[DFT-PBE] Gd₃O₄ in C2/m, no. 12: E_f = -3.24 eV atom⁻¹
[DFT-r2SCAN] SrGaN in P4/nmm, no. 129: volume per atom = 18.7 Å3/atom
[a test of r²SCAN+U+rVV10's magnetic order (no splitting calculated)] CoCrI₄ in P2₁2₁2, no. 18: mean AM spin splitting at the HSE06 level = 0.000 eV
[r²SCAN+U] NaFe(PO₄)F in C2/c, no. 15: magnetic moment per atom = 0.00 μB/atom